{"compound": "rhombohedral AlGaO3", "space_group": "R3c, No. 161", "method": "DFT (LDA)", "ω_max(Γ) of the simulation cell [cm⁻¹]": 730.4}
{"compound": "tetragonal LaY3O4I4", "space_group": "I4mm, No. 107", "method": "PBE+D3(BJ)", "ω_max(Γ) of the simulation cell [cm⁻¹]": 562.1, "formation energy referenced to the P4/nmm phases of LaOI and YOI [meV atom⁻¹]": 10.76, "G_VRH [GPa]": 24.03, "polycrystalline Young's modulus (Hill) [GPa]": 58.60, "ν (Hill average)": 0.219}
{"compound": "tetragonal Hf2ZrTiO8", "space_group": "P-42m, No. 111", "method": "DFT-PBE", "ω_max(Γ) of the simulation cell [cm⁻¹]": 717.0}
{"compound": "B6N3AsP2", "space_group": "P31m", "method": "DFT (LDA)", "ω_max(Γ) of the simulation cell [cm⁻¹]": 981.3, "formation energy referenced to the P3m1 phases of B2NP and B2NAs [meV atom⁻¹]": -0.997}
{"compound": "α-Sn", "space_group": "Fd-3m", "method": "SevenNet-0 (machine-learned potential)", "ω_max(Γ) of the simulation cell [cm⁻¹]": 154.8}
{"compound": "orthorhombic ordered Si0.5Ge0.5O2", "space_group": "C222_1, No. 20", "method": "MACE-MPA-0 (machine-learned potential)", "ω_max(Γ) of the simulation cell [cm⁻¹]": 1064, "formation energy referenced to the P43212 phases of SiO2 and GeO2 [meV atom⁻¹]": 11.89}
{"compound": "monoclinic Ge2HfSi3N8", "space_group": "Pm, No. 6", "method": "PET-MAD-S 1.6+D3(BJ) (machine-learned potential)", "ω_max(Γ) of the simulation cell [cm⁻¹]": 1092}
{"compound": "monoclinic ordered BeI1.5Br0.5", "space_group": "Cm, No. 8", "method": "r2SCAN+D3(BJ)", "ω_max(Γ) of the simulation cell [cm⁻¹]": 528.8, "formation energy referenced to the Ibam phases of BeBr2 and BeI2 [meV atom⁻¹]": 6.031}
{"compound": "zinc-blende CdS", "space_group": "F-43m, No. 216", "method": "Stillinger-Weber (force field)", "ω_max(Γ) of the simulation cell [cm⁻¹]": 383.0}
{"compound": "In4Sb3As", "space_group": "P-43m", "method": "DFT-PBE", "remark": "doubtful", "ω_max(Γ) of the simulation cell [cm⁻¹]": 176.8}
{"compound": "orthorhombic Ta3Nb2Si3C2", "space_group": "Imm2, No. 44", "method": "PET-MAD-S 1.6 (machine-learned potential)", "ω_max(Γ) of the simulation cell [cm⁻¹]": 653.8}
{"compound": "tetragonal Ca6SnGeO2", "space_group": "P4/mmm, No. 123", "method": "DFT-PBEsol", "ω_max(Γ) of the simulation cell [cm⁻¹]": 358.4}
{"compound": "tetragonal Ba2ZrTiO6", "space_group": "P4mm, No. 99", "method": "DFT-PBEsol", "ω_max(Γ) of the simulation cell [cm⁻¹]": 754.9}
{"compound": "cubic ordered Mg0.25Zn0.75O", "space_group": "Pm-3m, No. 221", "method": "DFT-PBEsol", "ω_max(Γ) of the simulation cell [cm⁻¹]": 474.6, "formation energy referenced to the Fm-3m phases of ZnO and MgO [meV atom⁻¹]": -6.228}
{"compound": "NbS2", "system": "sheet", "method": "PET-OMat-S (machine-learned potential)", "ω_max(Γ) of the simulation cell [cm⁻¹]": 372.7}
{"compound": "CaMg3F8", "space_group": "Pm-3m", "method": "DFT-PBE", "ω_max(Γ) of the simulation cell [cm⁻¹]": 464.8}
{"compound": "tetragonal ordered Hf0.25Ti0.75O2", "space_group": "I-42m, No. 121", "method": "DFT-PBEsol", "ω_max(Γ) of the simulation cell [cm⁻¹]": 788.6}
{"compound": "cubic ordered Zn0.75Cd0.25Se", "space_group": "P-43m, No. 215", "method": "Stillinger-Weber (force field)", "ω_max(Γ) of the simulation cell [cm⁻¹]": 327.7, "formation energy referenced to the F-43m phases of CdSe and ZnSe [meV atom⁻¹]": 9.016}
{"compound": "θ-Al2O3", "method": "DFT-PBEsol", "ω_max(Γ) of the simulation cell [cm⁻¹]": 816.0}
{"compound": "cubic Ni2SiO4", "space_group": "Fd-3m, No. 227", "method": "DFT-PBEsol", "ω_max(Γ) of the simulation cell [cm⁻¹]": 795.6}
{"compound": "monoclinic SnGeSb2Te3Se2", "space_group": "Cm, No. 8", "method": "MACE-MPA-0 (machine-learned potential)", "ω_max(Γ) of the simulation cell [cm⁻¹]": 173.1, "formation energy referenced to the Cm phases of SnGeSb2Te5 and SnGeSb2Se5 [meV atom⁻¹]": 10.28}
{"compound": "tetragonal ordered Na0.5Li0.5H", "space_group": "P4/mmm, No. 123", "method": "DFT-r2SCAN", "ω_max(Γ) of the simulation cell [cm⁻¹]": 1042, "formation energy referenced to the Fm-3m phases of NaH and LiH [meV atom⁻¹]": 61.93}
{"compound": "ordered In0.25Ga0.75S", "system": "sheet", "method": "DFT-r2SCAN", "ω_max(Γ) of the simulation cell [cm⁻¹]": 361.0, "ΔE_mix vs. isostructural 2D GaS and 2D InS [meV atom⁻¹]": 21.28}
{"compound": "tetragonal ordered Si0.5Sn0.25Ge0.25", "space_group": "P-4m2, No. 115", "method": "DFT (LDA)", "ω_max(Γ) of the simulation cell [cm⁻¹]": 382.3, "formation energy referenced to the F-43m phases of SiSn and SiGe [meV atom⁻¹]": 32.34}
{"compound": "cubic ordered Mg0.25Cd0.75O", "space_group": "Pm-3m, No. 221", "method": "DFT-PBEsol", "ω_max(Γ) of the simulation cell [cm⁻¹]": 429.5}
{"compound": "MgO", "space_group": "F-43m", "method": "RPBE", "ω_max(Γ) of the simulation cell [cm⁻¹]": 505.5}
{"compound": "trigonal Cs3BiSbBr9", "space_group": "P3m1, No. 156", "method": "SevenNet-l3i5 (machine-learned potential)", "ω_max(Γ) of the simulation cell [cm⁻¹]": 190.2, "formation energy referenced to the P-3m1 phases of Cs3Sb2Br9 and Cs3Bi2Br9 [meV atom⁻¹]": -0.138}
{"compound": "monoclinic Ag2Ga2SeS3", "space_group": "C2, No. 5", "method": "MACE-MPA-0 (machine-learned potential)", "ω_max(Γ) of the simulation cell [cm⁻¹]": 317.4, "formation energy referenced to the I-42d phases of AgGaS2 and AgGaSe2 [meV atom⁻¹]": 5.449}
{"compound": "tetragonal ordered Sc0.5Al0.5N", "space_group": "P4/mmm, No. 123", "method": "DFT-PBE", "ω_max(Γ) of the simulation cell [cm⁻¹]": 615.9, "formation energy referenced to the Fm-3m phases of ScN and AlN [meV atom⁻¹]": 193.6}
{"compound": "SrPbBa2Ti4O12", "space_group": "I4/mmm", "method": "DFT-PBEsol", "ω_max(Γ) of the simulation cell [cm⁻¹]": 779.5}
{"compound": "cubic ordered Cd0.75Hg0.25Te", "space_group": "P-43m, No. 215", "method": "Stillinger-Weber (force field)", "ω_max(Γ) of the simulation cell [cm⁻¹]": 198.9, "formation energy referenced to the F-43m phases of CdTe and HgTe [meV atom⁻¹]": 0.017}
{"compound": "cubic ordered CdTe0.75S0.25", "space_group": "P-43m, No. 215", "method": "DFT-PBE", "ω_max(Γ) of the simulation cell [cm⁻¹]": 219.1}